amine-functionalized monoclinic HfO<sub>2</sub>(001) bearing 3.8 bridging NH<sub>2</sub> and 3.8 bridging OH groups per square nanometer, surface Hf atom (bonded to 5 O, and to O of the adsorbate; 1.4 Å below the adsorbate-free surface's top heavy atom) beside reacted CoCp(CO)2 (turned into C7H7CoNO2 (with NH2 from the slab, on Hf)), θ = 0.95 nm⁻² | r²SCAN ΔSCF on r²SCAN+rVV10 geometries (remark: its lab check passed, but had no case like this; the surface is metastable, as it has a lower form; other products may be lower; less sure for a transition metal in a compound) | Hf 4f7/2 XPS shift due to initial-state effects, measured from the substrate's own peak: -0.15 eV
the product complex of the gas-phase ligand exchange SiF3CH2CH3 + Zn(C2H5)2 → SiF2(CH2CH3)2 + Zn(C2H5)F, singlet | PBE0-D3(BJ)//ωB97X-D3(BJ) (remark: not checked against measurements) | enthalpy minus the summed enthalpies of the isolated reactants, all at 298 K: -4.1 kJ mol⁻¹
Si/Ti-terminated (131) surface of C54-structured TiSi<sub>2</sub> containing one Ru-on-Si point defect at a depth of 4.6 Å, shortest axis a, longest axis c | RPBE on rescaled rev-vdW-DF2 geometries (remark: the same calculation in rev-vdW-DF2 missed its lab check on pure metals) | Ru_Si defect formation energy with chemical potentials from solid Ru and solid Si: 1.31 eV
Si<sub>2</sub>H<sub>6</sub>* → SiH<sub>3</sub>SiH<sub>2</sub>* + H* on tetragonal WSi<sub>2</sub>(112), Si-terminated, 9.6 CO nm⁻² precoverage, in-plane cell area 1.24 nm² | rev-vdW-DF2 (remark: this method missed its lab check on clean surfaces' barriers; the layer has a lower arrangement that the search missed; the surface itself rearranges; counts from the reactant's rearranged layer; the search may have missed a lower arrangement of the layer; may include a further rebuilding of the surface; the layer is metastable; the top lies below the separated reactants or products) | transition-state energy referenced to the vapour-phase reactant: 0.58 eV | coverage-induced shift of the transition-state energy from its clean-surface value, both relative to the gas phase: 0.69 eV
α-aluminum oxide, O-site N (NO), +5 charge state, N relaxes to an interstitial-like position next to the vacated site | PBEsol (partly with r²SCAN force constants) + T-matrix (remark: not checked against measurements; the defect's scattering is probably a little low; a charged defect's resonance can depend on the cell's size) | lowest-lying phonon scattering resonance frequency, phase-shift derived, sharp or broad: 4.6 THz
beta-silicon carbide, Si-site Mn (MnSi), 3C polytype, charge 0, spin 3/2, about Cs symmetry, nucleus: C with 3 Si at 1.87 to 1.89 Å and 1 Mn at 1.97 Å, 1.97 Å from the atom with the most spin, mean of 2 alike | r²SCAN on HSE06 geometries | spin density integrated over the atom's Voronoi cell: -0.105 electrons
GaN (P63mc) with Hg on 2.78% of the Ga sites (1.2×10²¹ cm⁻³), periodic array of neutral dopants, at the undoped r2SCAN lattice, no spin-orbit coupling | HSE06 on r²SCAN geometries (remark: not checked against measurements) | calculated band gap of the pristine host: 3.199 eV
gaseous Ni(iPr-amd), name: (N,N'-diisopropylacetamidinato)nickel | ωB97M-V//ωB97X-D3(BJ) (remark: spin-contaminated; lacks the spin-orbit correction) | proportion of Ni 4s character in the extra electron's orbital at the rearranged anion geometry: 62 % | proportion of Ni 3d character in the extra electron's orbital at the rearranged anion geometry: 13 % | proportion of N 2p character in the extra electron's orbital at the rearranged anion geometry: 5 % | share of the molecular orbital holding the rearranged anion's excess electron that falls outside the free atoms' occupied shells: 16 % | r.m.s. radius of the captured electron's orbital in the anion after structural rearrangement: 2.1 Å
vitreous TiSi<sub>2</sub>O<sub>6</sub>, reaction Si-O + H2O → Si-OH + H-O of one molecule with one Si-O bond, for one 1.66 Å Si–O bond chosen for a low-energy transition state, attacked Si bonded to 4 O, leaving O bonded to 1 Si and 1 Ti with a bond angle of 142° | rev-vdW-DF2 on r²SCAN+rVV10 geometries (remark: barely checked against measurements; a learned potential made the glass; other bonds change too; probably about 0.2 eV too low, to judge by coupled cluster on molecules; the search is unsure in glasses with a metal) | activation energy relative to the molecule's lowest-energy state next to the bond: 0.37 eV
one Pd adatom on a θ-TaN(0001) slab whose next N layer is wholly NH | transition-state theory on r²SCAN+rVV10 with rev-vdW-DF2's prefactor (remark: this method missed its lab check on barriers; the program warned about an electronic state; the slab's magnetism may be an artefact; an idealized termination) | k<sub>hop</sub> per path along the easiest direction (T = 25 °C): 2.3e+09 s⁻¹ | k<sub>hop</sub> per path along the easiest direction (T = 100 °C): 8.3e+09 s⁻¹ | k<sub>hop</sub> per path along the easiest direction (T = 250 °C): 3.5e+10 s⁻¹
cubic InP (indium phosphide) (space group F-43m, No. 216), substitutional Si on the P site at a perfect screw dislocation, Burgers vector 1/2⟨110⟩, line along ⟨110⟩, core structure: glide set, reconstructed with a double period, one defect per 16.7 Å of line | r²SCAN | nearest-neighbour distance of Si in the bulk, charge state -1: 2.53 Å | Löwdin atomic charge on Si in the bulk (q = -1): -0.29 e
OH-covered amorphous SiO<sub>2</sub> (4.1 nm⁻²), etch step (*O)3Si(OH) + HF(g) + NH3(g) → (*O)2SiF(OH) + *OH + NH3(g) (HF breaking the Si-O back bond, with NH3 as the proton's relay), Si site with initial Si–O bond lengths of 1.59, 1.61, 1.64 and 1.65 Å, cell area 1.45 nm² | r²SCAN+rVV10 (remark: not checked against measurements; a proton is already shared or passed in the adsorbed state; one patch of a glass that a learned potential made; one site of one small amorphous model; the surface is metastable, as it has a lower form) | joint adsorption energy of both molecules prior to reaction, with negative values for bound states: -1.83 eV
germanium (space group Fd-3m) substitutionally doped with magnesium to 6.8×10²⁰ atoms/cm³ (1.56 atomic percent), periodic charge-neutral doping, pristine r2SCAN lattice constants, SOC not included, using the L-valley conduction band edge | TASK on r²SCAN geometries (remark: the same calculation in HSE06 missed its lab check; the band is ill-defined at some k-points; the Fermi level is uncertain) | optical band gap widening: 0.752 eV
gallium zinc oxide (amorphous, 1 Ga per 2 Zn), Zn atom (bonded to 4 O; to 3 O without the defect; 3.68 Å from the defect) at interstitial H (charge -1; as H on metal; nearest metals Ga at 1.7 Å, Zn at 1.7 Å, Ga at 2.6 Å, Zn at 2.9 Å and Zn at 3.3 Å) | r²SCAN (remark: not checked against measurements; a learned potential made the glass; usually not the lowest form at this charge; without the cell's charged background, about 0.2 eV higher per unit of positive charge; with the core hole its sign may differ) | Zn 1s BE shift (initial state only) vs. mean Zn BE of the defect-free film: -0.13 eV | Zn 1s binding energy shift without final-state effects, relative to the same atom in the absence of the defect: -0.55 eV
one Ti atom dissolved in the fluorosilicate dielectric (SiOF) with 7% F, E<sub>F</sub> at midgap | HSE06 on r²SCAN geometries (remark: not checked against measurements; the glass is a bond-switching model) | equilibrium charge state: 2 e
a parallel bilayer of CdI2-type PbCl2 in AbC AbC stacking, sites lettered from the bottom, anions in capitals | rev-vdW-DF2 (remark: not checked against measurements) | valence-band maximum (VBM) vs. vacuum above the slab: -7.419 eV | conduction band edge with respect to the vacuum level above the slab: -4.564 eV
Pb2ZrTiO6 (space group R3m), Rh on Ti's site | DD-RSH-CAM | Rh–O nearest-neighbour bond length for charge +4: 1.82 Å | Δr(Rh) from the lattice site, q = +4: 0.25 Å | Rh–O nearest-neighbour bond length for charge +3: 1.77 Å | Δr(Rh) from the lattice site, q = +3: 0.21 Å | Rh–O nearest-neighbour bond length for charge +1: 1.76 Å | Δr(Rh) from the lattice site, q = +1: 0.16 Å
monoclinic ZrO2 (space group P21/c), F on O's site next to Ge on Zr's site, charge 0, spin 1/2, on the O site with 3 Zr at a mean 2.09 Å, about C1 symmetry, nucleus: Zr with 7 O at 2.06 to 2.28 Å, 3.74 Å from the atom with the most spin | HSE (remark: this charge is never the stable one) | ⁹¹Zr quadrupole coupling constant C<sub>Q</sub>: -21.0 MHz | EFG asymmetry parameter η: 0.21 | spin density integrated over the atom's Voronoi cell: 0.004 electrons | s contribution to the site's PAW-sphere spin magnetisation: 0.001 electrons | d contribution to the site's PAW-sphere spin magnetisation: 0.003 electrons
orthorhombic IrSi (iridium monosilicide) (space group Pnma, No. 62), freestanding (001) thin film (t = 1.88 nm), [100] transport at 300 K, 24 atomic layers, two Si-terminated surfaces with an as-cut outer Si–Ir interlayer distance of 0.89 Å | PBEsol on rescaled r²SCAN geometries (remark: not checked against measurements) | ballistic conductance per unit width at E − E<sub>F</sub> = -0.2 eV: 4.30 G₀/nm | ballistic conductance per unit width at E − E<sub>F</sub> = -0.1 eV: 4.61 G₀/nm | ballistic conductance per unit width at E − E<sub>F</sub> = +0.1 eV: 3.29 G₀/nm | ballistic conductance per unit width at E − E<sub>F</sub> = +0.2 eV: 3.34 G₀/nm
an O vacancy with added N near the interface of amorphous Al2O3 on amorphous InGaZnO4, 2.5 Å into the amorphous InGaZnO4 from interface 2 | HISS (remark: one site in one model; the glass itself may hold the carrier; the defect moves or rebonds away from this site; includes a wider rearrangement of the stack; an unsure charge correction; the same calculation in HSE06 missed its lab check) | E<sub>t</sub> − E<sub>v</sub> (+4/-1), a-InGaZnO<sub>4</sub>: 2.65 eV
CF<sub>3</sub>C(O)<sub>2</sub>CC(CF<sub>3</sub>)O(a) → CC(CF<sub>3</sub>)O(a) + CF<sub>3</sub>C(O)O(a) on the rhodium (100) surface | optB88-vdW//rev-vdW-DF2 (remark: not checked against measurements) | reaction energy for separately adsorbed reactants and products: -0.62 eV
reaction Ni(dmap)2* → Ni(CH3N(CH3)CH2C(CH3)O)(dmap)* + H* on Ni/Si-terminated NiSi(111) precovered with 3.9 CH3 per nm², 1.54 nm² cell, dmap: 1-dimethylamino-2-propoxide | harmonic transition-state theory on rev-vdW-DF2 (remark: this method missed its lab check on clean surfaces' barriers; the barrier may be far too high, as the path may not begin at the reactant's lowest pose; the layer rearranges into a higher form than its reference, and a lower one may exist; may be too fast, as any rise to the separated fragments isn't counted) | log10 γ (reaction probability per gas-phase collision with the surface, no blocking by the layer, 300 °C): -8.1
Ge(100)-(2×1):H,SH in which every dimer carries one SH and one H and every SH sits on the same side of the row, etch step (*Ge)2(*GeH)Ge(SH) + H2O(g) + H2O(g) → (*Ge)2(*GeH)Ge(OH) + H2O(g) + H2S(g) (H2O replacing SH, with a second H2O as the proton's relay), site Ge with starting Ge–S and Ge–Ge distances of 2.26 and 2.45, 2.46, 2.50 Å, cell 1.28 nm² | ωB97M-V//r²SCAN+rVV10 (remark: r2SCAN+rVV10 missed its lab check on barriers) | intrinsic barrier from the adsorbed state: 1.57 eV | E<sub>TS</sub> − E<sub>separated</sub> reactants: 0.55 eV | reverse barrier from the adsorbed products: 0.26 eV | max_(i<j) (E<sub>j</sub> − E<sub>i</sub>) along the reaction path, including desorption: 1.57 eV
β-Si<sub>3</sub>N<sub>4</sub>(0001) functionalized with NH<sub>2</sub> at 6.0/nm² and NH at 6.0/nm², band of the Si-N stretch of NH2 bonded to Si (2 modes per cell) at the reacting site after the step N-H* + SiPh(OMe)3 → N-SiPh(OMe)2* + MeOH, in-plane cell area of 1.5 nm² | rev-vdW-DF2 (remark: such values missed their lab check in r2SCAN+rVV10; the product may have lower forms) | harmonic band position averaged over modes with intensities as weights: 816 cm-1
rutile TiO2 (space group P42/mnm), Ir on Ti's site, charge +3, spin 1, about D2h symmetry, nucleus: Ti with 6 O at 1.91 to 2.09 Å, 3.65 Å from the atom with the most spin, mean of 4 alike | HSE (remark: hardly checked against measurements for such a metal; the ground state is unsure) | isotropic HFCC of titanium-47: -0.69 MHz | dipolar hyperfine constant T for ⁴⁷Ti (A∥ = a<sub>iso</sub> + 2T): -0.17 MHz
diamond cubic silicon, pair made of a Zn substitutional and a Te substitutional (ZnSi–TeSi), charge +1, spin 1/2, about Cs symmetry, nucleus: Si with 4 Si at 2.35 to 2.36 Å, 3.78 Å from the atom with the most spin, mean of 2 alike | DD-PBE0 on HSE06 geometries (remark: probably depends on the cell's size; the isotropic part lacks core polarization) | ²⁹Si isotropic hf coupling (A<sub>xx</sub> + A<sub>yy</sub> + A<sub>zz</sub>)/3: -2.56 MHz | axial component b of the ²⁹Si hyperfine tensor (A∥ = a + 2b): -2.13 MHz
reaction Ir(EtCp)(chd)* + O* → Ir(cyclo[CH2CHCHCHCHCH])(EtCp)* + OH* on Ir(111) precovered with 5.0 O per nm², 1.61 nm² cell, chd: 1,3-cyclohexadiene | optB88-vdW//rev-vdW-DF2 (remark: the same calculation in rev-vdW-DF2 missed its lab check on clean surfaces' barriers; the clean surface's cell may differ in width) | coverage-induced shift of the transition-state energy from its clean-surface value, both relative to the gas phase: 0.11 eV
the reaction Al(CH3CH(CH2)CH3)(Cp)* → Al(Cp)* + CH3CH(CH2)CH3* on Al-terminated Ni2Al3(10-11) | rev-vdW-DF2 (remark: this method missed its lab check) | E<sub>a</sub> from the adsorbed reactant: 0.53 eV
amorphous AlOF, ligand transfer F* + Ga(NMe2)3 → NMe2* + GaF(NMe2)2, which hands NMe2 to a top Al atom (originally bonded to 4 F and 2 O), 1.39 nm² cell | transition-state theory on rev-vdW-DF2//r²SCAN+rVV10 (remark: r2SCAN+rVV10 missed its lab check on barriers; a higher saddle may lie on the way; a lower path may exist; one site of one small amorphous model; the barrier may be largely the molecule's release from another site; the starting site has a lower form) | log10 of the unimolecular rate constant in s⁻¹ at 150 °C, adsorbed state to transition state: -27.1 | log10 of the unimolecular rate constant in s⁻¹ at 250 °C, adsorbed state to transition state: -19.8 | log10 of the unimolecular rate constant in s⁻¹ at 350 °C, adsorbed state to transition state: -14.7
Ru (space group Fm-3m), in uniaxial strain normal to (110), lateral lattice held | r²SCAN (remark: run without spin, though a magnetic state lies lower at the highest stress; past the first instability in r2SCAN) | bond length d of the most stretched Ru–Ru pair at a tensile strain of 24%: 3.319 Å | bond length d of the most stretched Ru–Ru pair at a tensile strain of 27%: 3.399 Å
amorphous In-Ga-Zn oxide (In:Ga:Zn = 2:3:1), O atom (bonded to 1 In and 2 Ga at 1.85 to 2.23 Å), defect-free, quenched sample 4 | HSE06 on r²SCAN geometries (remark: such values missed their lab check; a learned potential made the glass) | C_Q (e²qQ/h) of ¹⁷O: 4.72 MHz
oxygen vacancy with 2 incorporated hydrogen atoms near the interface of amorphous HfO<sub>2</sub> on amorphous SiO<sub>2</sub>, 1.5 angstroms inside the SiO<sub>2</sub> (amorphous) from interface 1 | HSE (remark: one site in one model; the passivant doesn't stay bonded at the defect; its depth differs with its charge) | total spin magnetic moment (q = +4): 0.00 Bohr magnetons